Formula & Functional & Log10 of the forward rate constant in s⁻¹ (200 °C) & Log10 of the forward rate constant in s⁻¹ (300 °C) & Log10 of the forward rate constant in s⁻¹ (400 °C) & Log10 of the backward rate constant in s⁻¹ (300 °C) \\
\hline
the reaction cyclo[C(CH3)(O)CHCHCHCH]* → CH3C(O)CHCHCHCH* on Ru(0001) & harmonic transition-state theory on RPBE//rev-vdW-DF2 & 4.8 & 6.2 & 7.3 & 2.0 \\